Simulation summary

Task: estimate the LAK with a full core hole on r2SCAN geometries result for an O atom (neighbours Ga at 1.87 Å (which has 4 O), Ga at 1.98 Å (4 O), Zn at 2.05 Å (3 O), In at 2.18 Å (5 O); 2.54 Å from the defect) at an O vacancy (charge 0; the missing O was bonded to 2 In, 1 Ga and 1 Zn; nearest metals Zn at 1.7 Å, Ga at 1.7 Å, In at 2.4 Å, In at 2.4 Å and Ga at 3.3 Å) in amorphous phase of In-Ga-Zn-O with 4:1:1 cation stoichiometry (remark: such values missed their lab check; a learned potential made the glass).
Answer: chemical shift of the O K absorption edge onset vs. the same atom with the defect absent -0.41 eV and E_centroid(with defect) − E_centroid(without defect) for the same atom's O K-edge absorption -0.08 eV